compound & space group & theory & calculated band gap [eV] & expt. \\
\hline
Li2WO4-IV & C2/c & sX-LDA & 4.89 & Li2WO4 (R-3): optical gap = 3.5 eV (indirect-transition Tauc fit, Kubelka-Munk Tauc plot) \\